Computed values

Crystal; Space group; Theory; Remark; Energy relative to the composition-weighted average of TiO₂ and HfO₂ in their P42/mnm forms [meV atom⁻¹]
ordered Hf₀.₂₅Ti₀.₇₅O₂; Immm, no. 71; CHGNet 0.3.0 (machine-learned potential); doubtful: the cell and its end members may not have kept one structure; 9.968